Simulation summary

tetragonal Mn6IrNiN2 (P4/mmm, No. 123) (under 2.5 GPa) was studied in DFT-r2SCAN, where its volume equals 10.0 Å³ per atom.